DFT results

When Ru5Rh (space group P-3m1) is calculated with r2SCAN+rVV10, the N(E) within ~0.4 eV of EF is 0.858 states/eV per atom.

When ZrMo2N3 (space group P6322) (-2.4% biaxial strain in the (11-20) plane) is calculated with r²SCAN, the N(E) within ~0.4 eV of EF is 0.388 states/eV per atom.

We ran PBEsol on LiCo6P4 (space group P-6m2) and found that its N(E) within ~0.4 eV of EF is 0.593 states/eV per atom.

We ran PBEsol on TiTaNbN3 (space group Pmm2) (uniaxial [001] strain of +2%, laterally clamped) and found that its N(E) within ~0.4 eV of EF is 0.438 states/eV per atom, its energy relative to the unstrained structure is 6.650 meV atom⁻¹ and its longitudinal stress in uniaxial tension (+) or compression (−) is 10.68 GPa.

We ran r²SCAN on ZrNbN2 (space group Pmma) and found that its N(E) within ~0.4 eV of EF is 0.395 states/eV per atom.

We ran PBE+D3(BJ) on W2MoReSe8 (space group Pm) (+2.4% uniaxial strain along [100]) and found that its N(E) within ~0.4 eV of EF is 0.318 states/eV per atom, its energy relative to the unstrained structure is 6.412 meV atom⁻¹ and its longitudinal stress in uniaxial tension (+) or compression (−) is 4.258 GPa.

When Cr3Hf2ZrN6 (space group Amm2) (+4.5% shear strain between [010] and [100]) is calculated with PBEsol, the N(E) within ~0.4 eV of EF is 0.344 states/eV per atom, the spin polarization near the Fermi level is 7.19 %, the largest atomic spin magnetic moment is 2.538 Bohr magnetons, the energy relative to the unstrained structure is 8.796 meV atom⁻¹ and the τ is 6.201 GPa.

We ran PBE on pyrite-type NiAs2 (space group Pa-3) and found that its N(E) within ~0.4 eV of EF is 0.303 states/eV per atom.

When W2MoReS8 (space group P-6m2) is calculated with r²SCAN, the N(E) within ~0.4 eV of EF is 0.205 states/eV per atom, the spin polarization near the Fermi level is 45.67 % and the largest atomic spin magnetic moment is 0.726 Bohr magnetons.

When SnSi3 (space group P3m1) (+1.5% shear strain between [11-20] and [0001]) is calculated with optB88-vdW, the N(E) within ~0.4 eV of EF is 0.159 states/eV per atom.

We ran PBE+D3(BJ) on AlB6As7 (space group Fmm2) and found that its N(E) within ~0.4 eV of EF is 0.088 states/eV per atom.

We ran PBEsol on Ni5Ge3 (space group C2/c) (-3% biaxial strain parallel to (100)) and found that its N(E) within ~0.4 eV of EF is 0.515 states/eV per atom, its energy relative to the unstrained structure is 20.67 meV atom⁻¹ and its average in-plane stress (tensile positive) is -9.255 GPa.

We ran r²SCAN on Ti8CN7 (space group Cmmm) (+2% biaxial strain parallel to (001)) and found that its N(E) within ~0.4 eV of EF is 0.404 states/eV per atom, its energy relative to the unstrained structure is 14.68 meV atom⁻¹ and its average in-plane stress (tensile positive) is 12.00 GPa.

We ran PBE on CoPtPdMn (space group Pmmm) (-0.8% [010] uniaxial strain) and found that its N(E) within ~0.4 eV of EF is 1.032 states/eV per atom, its largest atomic spin magnetic moment is 3.535 Bohr magnetons, its energy relative to the unstrained structure is 0.384 meV atom⁻¹ and its longitudinal stress in uniaxial tension (+) or compression (−) is -1.130 GPa.

We ran LDA on CuCr2S4 (space group Fd-3m) (started as Fd-3m) and found that its N(E) within ~0.4 eV of EF is 0.464 states/eV per atom, its spin polarization near the Fermi level is 76.91 % and its largest atomic spin magnetic moment is 2.638 Bohr magnetons.

We ran PBE on Cr2MoN3 (space group P-62c) (remark: doubtful) and found that its N(E) within ~0.4 eV of EF is 0.613 states/eV per atom, its spin polarization near the Fermi level is 33.27 % and its largest atomic spin magnetic moment is 1.244 Bohr magnetons.

We ran r²SCAN on Cr2WMoN4 (space group P3m1) (-3.6% biaxial strain parallel to (0001)) (remark: doubtful) and found that its N(E) within ~0.4 eV of EF is 0.514 states/eV per atom.

When TaW2MoSe8 (space group P3m1) (-3.6% biaxial strain parallel to (0001)) is calculated with PBE+D3(BJ), the N(E) within ~0.4 eV of EF is 0.252 states/eV per atom, the energy relative to the unstrained structure is 39.17 meV atom⁻¹ and the average in-plane stress (tensile positive) is -8.955 GPa.

We ran PBE+D3(BJ) on HgAgBrI (space group P3m1) (remark: doubtful) and found that its N(E) within ~0.4 eV of EF is 0.530 states/eV per atom.

We ran PBEsol on Zr2CN (space group C2/c) and found that its N(E) within ~0.4 eV of EF is 0.241 states/eV per atom and its E − E(Pmmn ordering) is -1.567 meV atom⁻¹.

When Pb5Ge7 (space group C2) is calculated with r²SCAN, the N(E) within ~0.4 eV of EF is 0.414 states/eV per atom.

We ran AM05 on Ti3Ta3C4Si2 (space group P3m1) and found that its N(E) within ~0.4 eV of EF is 0.371 states/eV per atom.

When Fe6Co5Ni (space group Pmmm) (strained +4.5% in shear between [010] and [100]) is calculated with PBEsol, the N(E) within ~0.4 eV of EF is 0.902 states/eV per atom, the spin polarization near the Fermi level is -63.29 %, the largest atomic spin magnetic moment is 2.705 Bohr magnetons, the energy relative to the unstrained structure is 10.14 meV atom⁻¹ and the τ is 6.411 GPa.

When PbGe2 (space group P3m1) (on the lattice of SnGe2) is calculated with PBEsol, the N(E) within ~0.4 eV of EF is 0.240 states/eV per atom.

When MgCu2O3 (space group Pmmn) (+1.5% biaxial strain parallel to (001)) is calculated with PBE, the N(E) within ~0.4 eV of EF is 0.365 states/eV per atom.

We ran r²SCAN on alpha-Ti3AlC2 and found that its N(E) within ~0.4 eV of EF is 0.289 states/eV per atom.

When Zn2Pd3 (space group Cmcm) (on the lattice of Ti2Pd3) is calculated with rVV10, the N(E) within ~0.4 eV of EF is 0.407 states/eV per atom.

We ran PBE on HfNi6Ge3Si3 (space group P-6m2) (-1.5% biaxial strain in the (0001) plane) and found that its N(E) within ~0.4 eV of EF is 0.571 states/eV per atom.

We ran PBEsol on ZnFe2Se4 (space group Fd-3m) (spins alternating (001) planes) and found that its N(E) within ~0.4 eV of EF is 0.911 states/eV per atom, its spin polarization near the Fermi level is 0.41 % and its largest atomic spin magnetic moment is 1.279 Bohr magnetons.

We ran LDA on CrFePtPd (space group Pmm2) (with the lattice vectors of CrFePtNi) and found that its N(E) within ~0.4 eV of EF is 0.983 states/eV per atom and its largest atomic spin magnetic moment is 2.404 Bohr magnetons.

When Al4HfZrC5 (space group R3m) (+1.5% [11-20] uniaxial strain) is calculated with PBE, the N(E) within ~0.4 eV of EF is 0.156 states/eV per atom, the energy relative to the unstrained structure is 2.669 meV atom⁻¹ and the longitudinal stress in uniaxial tension (+) or compression (−) is 4.828 GPa.

When RuFe2Pd (space group P4/mmm) (pressure: 4 GPa) is calculated with PBEsol (remark: doubtful), the N(E) within ~0.4 eV of EF is 1.245 states/eV per atom and the largest atomic spin magnetic moment is 2.775 Bohr magnetons.